{"compound": "Mg₁/h-BN monolayer (single adatom)", "method": "transition-state theory on PBEsol", "remark": "the same calculation in r2SCAN+rVV10 missed its lab check on barriers; a barrier under about 0.01 eV isn't resolved; the prefactor is assumed, and may be tenfold off; only a scale, as the barrier is under 3 kT", "per-path rate constant for hopping in the lowest-barrier direction at 25 °C [s⁻¹]": 6.2e+12, "per-path rate constant for hopping in the lowest-barrier direction at 100 °C [s⁻¹]": 7.8e+12, "per-path rate constant for hopping in the lowest-barrier direction at 250 °C [s⁻¹]": 1.1e+13, "per-path rate constant for hopping in the lowest-barrier direction at 400 °C [s⁻¹]": 1.4e+13}
{"compound": "an extra O atom in amorphous W2C", "system": "mean over cells, no tunneling", "method": "RPBE + harmonic transition-state theory on rescaled r2SCAN geometries and vibrations", "remark": "not checked against measurements; an unconverged hop may be higher; a most stable site has a host atom moved to another place, and a lower one may have been missed; for H in metallic glasses such barriers are mostly above the measured ones; a learned potential made the glass; may be off by several orders of magnitude", "log10 diffusivity (m²/s, 25 °C)": -51.1, "log10 diffusivity (m²/s, 100 °C)": -42.2, "log10 diffusivity (m²/s, 400 °C)": -26.3}
{"compound": "alpha-cristobalite SiO2 (101) surface carrying 4.9 × 10¹⁴ single silanols/cm²", "system": "band of the O-H stretch of hydrogen-bonded OH bonded to Si (the higher in wavenumber of 2 such; one mode per cell) at the reacting site after the step Mg-O-H* + Hf(NMe2)4 → Mg-O-Hf(NMe2)3* + HNMe2 (earlier: MgCp2 binds at O-H and loses Cp as CpH, then H2O replaces the grafted group's Cp with OH, releasing CpH), slab model with a cell area of 1.6 nm²", "method": "rev-vdW-DF2", "remark": "not checked against measurements; the product may have lower forms", "out-of-plane IR intensity per cell [km/mol]": 19}
{"compound": "loss of one Cl atom from adsorbed RhCl(CO)2 to the Rh(111) surface, leaving Rh(CO)2* and Cl*, at a zinc precoverage of 15.9 atoms per nm²", "system": "periodic surface cell of 1.01 square nanometres", "method": "harmonic transition-state theory on RPBE//rev-vdW-DF2", "remark": "it may split as it lands; may be too fast, as any rise to the separated fragments isn't counted", "log10 k_fwd (s⁻¹) at 200 °C": 12.3, "log10 k_fwd (s⁻¹) at 300 °C": 12.4, "log10 k_fwd (s⁻¹) at 400 °C": 12.4}
{"compound": "β-ZrF4(100) with one added ZrF4 unit", "system": "reaction Zr* + 4 F* + 3 H2(g) → ZrH3F(g) + 3 HF(g) at the added Zr atom (originally bonded to 6 F), 1.54 nm² cell", "method": "HSE06-D3(BJ)//r2SCAN+rVV10", "remark": "r2SCAN+rVV10 missed its lab check on which materials etch", "ΔE_rxn per atom removed (overall reaction) [eV]": 8.18}
{"compound": "the reaction Ti(CH3)2Cp2* + H* → Ti(CH3)Cp2* + CH4* on Si/Ti-terminated Ti5Si3(0001)", "method": "harmonic transition-state theory on rev-vdW-DF2", "remark": "this method missed its lab check on barriers; the program warned about an electronic state", "base-10 logarithm of the per-site forward rate constant in s⁻¹ at 200 °C and unit coverages": -11.2, "base-10 logarithm of the per-site forward rate constant in s⁻¹ at 300 °C and unit coverages": -6.7, "base-10 logarithm of the per-site forward rate constant in s⁻¹ at 400 °C and unit coverages": -3.6}
{"compound": "free-standing (011) slab of monoclinic (P21/c) HfO2 with 8 cation layers", "system": "replacement of 3 O by 2 N at an areal density of 1 per 37 Å² on each face", "method": "one-shot HSE06 on r2SCAN+rVV10 orbitals and geometries", "remark": "this method missed its lab check; the k-mesh can miss a band edge", "E_vac − E_VBM(bulk) averaged over both surfaces [eV]": 6.08}
{"compound": "Ge(111), with one H on each top Ge atom", "system": "etch step (*Ge)SiH2Cl + HF(g) + H2O(g) → *GeH + H2O(g) + SiH2ClF(g) (HF breaking the last Si-Ge back bond, with H2O as the proton's relay), 1.25 nm² cell", "method": "rev-vdW-DF2//r2SCAN+rVV10", "remark": "not checked against measurements", "E_coads (both molecules before reaction, negative when bound) [eV]": -0.76, "overall reaction energy (isolated reactants to isolated products) [eV]": -0.82, "energy of reaction from infinitely separated reactants to surface-bound products prior to desorption [eV]": -1.23, "desorption energy E_des of both gas-phase products [eV]": 0.42}
{"compound": "monoclinic zirconium(IV) oxide", "space_group": "P2_1/c, no. 14", "system": "Se on the O site, charge +1, spin 1/2, on the O site with 3 Zr at a mean 2.09 Å, about C1 symmetry, nucleus: O with 3 Zr at 2.09 to 2.20 Å, 2.58 Å from the atom with the most spin", "method": "HSE06 hybrid DFT", "remark": "this charge is never the stable one", "¹⁷O Fermi contact term [MHz]": -12.1, "¹⁷O dipolar hyperfine coupling T (A∥ = a_iso + 2T) [MHz]": -7.18, "¹⁷O nuclear quadrupole coupling e²Qq/h [MHz]": -1.32, "asymmetry parameter η": 0.67, "integrated spin magnetization in the atom's Voronoi volume [electrons]": 0.044, "net s-electron spin within the atom's projector augmented-wave sphere [electrons]": 0.002}
{"compound": "Si dangling bond with mixed back-bonding (two O, one Si) near SiO2-covered Si(110)", "system": "1.4 Å into the amorphous SiO2 from interface 1, total charge -1, reaction: Si-H → H in one of that atom's back bonds", "method": "r2SCAN meta-GGA", "remark": "one path at one site in one model; the bonds that change differ from those named; only H's modes are counted; the same calculation in HSE06 missed its lab check", "change in forward barrier height due to zero-point energy, for hydrogen [eV]": -0.079, "zero-point energy correction to the forward activation energy, with deuterium [eV]": -0.056, "zero-point energy correction to the reverse barrier for hydrogen [eV]": -0.060, "ZPVE correction to the reverse reaction barrier with D [eV]": -0.042, "ZPE correction to the reaction energy (H) [eV]": -0.019, "ZPE correction to ΔE_rxn with D in place of H [eV]": -0.014}
{"compound": "TiSi2", "space_group": "Fddd", "system": "free-standing 0.62 nm thick (010) film, with a the shortest axis and c the longest, 9 atomic layers, both faces Si-terminated and cut 0.72 Å above the next Ti layer, with 4.9 F atoms/nm² adsorbed in an ordered layer on the top face, 300 K, current along [100], by projection on atomic spheres", "method": "r2SCAN meta-GGA", "layer-resolved ballistic conductance fraction (layer 6 from the top, Si plane) [%]": 2.8, "layer-resolved ballistic conductance fraction (layer 7 from the top, Si plane) [%]": 2.1, "layer-resolved ballistic conductance fraction (layer 8 from the top, Ti plane) [%]": 30.5, "layer-resolved ballistic conductance fraction (layer 9 from the top, Si plane) [%]": 5.7}
{"compound": "silicon (001)-2x1 passivated with chlorine except at the sites involved", "system": "reaction Ga(CH3)3(g) → Ga(CH3)2* + CH3* (dissociative adsorption) at the two atoms of one dimer (bare Si and bare Si), computational cell spanning 2.36 nm^2", "method": "r2SCAN+rVV10", "final length of the Ga-Si bond formed in the reaction [angstrom]": 2.45, "final length of the C-Si bond formed in the reaction [angstrom]": 1.88}
{"compound": "β-phase Si3N4 (0001) surface functionalized with NH2 at 6.0 groups/nm² and NH at 6.0 groups/nm²", "system": "etch step (*N)SiF3 + PF3(g) → *N(PF2) + SiF4(g) (PF3 breaking the last Si-N back bond; once the site has reacted with 2 HF), lateral cell size: 1.50 nm²", "method": "HSE06-D3(BJ)//r2SCAN+rVV10", "remark": "r2SCAN+rVV10 missed its lab check on barriers", "energy barrier from the adsorbed reactants to the transition state [eV]": 2.01, "barrier height relative to the separated reactants [eV]": 1.69, "reverse barrier from an intermediate [eV]": 2.08, "overall activation barrier including desorption (largest uphill energy difference from any state to a later one) [eV]": 2.01}
{"compound": "CH3 adsorbed on Al/Sc-terminated Al3Sc(111) precovered with 3.0 (Cp) per nm²", "system": "2.03 nm² cell", "method": "optB88-vdW//rev-vdW-DF2", "remark": "the same calculation in rev-vdW-DF2 missed its lab check on clean surfaces; the surface itself rearranges; may include a further rebuilding of the surface; the clean surface's cell may differ in width", "ΔΔE_ads vs. clean surface (positive = weaker binding) [eV]": 0.13}
{"compound": "isolated Ir atom dissolved in low-density a-SiO2", "system": "charge state q = +1, lowest-energy site per supercell, averaged over supercells", "method": "r2SCAN meta-GGA", "remark": "this method missed its lab check; the glass is a bond-switching model", "nearest-neighbor distance of Ir [angstrom]": 1.96}
{"compound": "amorphous In-Zn oxide (In:Zn = 1:2)", "system": "Zn atom (with a share of the trapped electrons; neighbours O at 1.94, 1.97 and 2.07 Å; nearest metal Zn at 2.51 Å; 1.54 Å from the defect) at an O vacancy (charge 0; the missing O was bonded to 2 In and 2 Zn; nearest metals Zn at 1.5 Å, Zn at 1.6 Å, In at 2.3 Å, In at 2.6 Å and Zn at 2.9 Å)", "method": "LAK ΔSCF on r2SCAN geometries", "remark": "not checked against measurements; a learned potential made the glass", "Zn 2p core-level binding energy shift relative to the Zn average in the defect-free film [eV]": 0.19}